r2SCAN+U gives Mn2CdTl3F9 (No. 164) an average volume per atom of 15.8 Å³/atom.

DFT-r2SCAN predicts that Ag3SeF (No. 146) has an average volume per atom of 20.2 Å³/atom.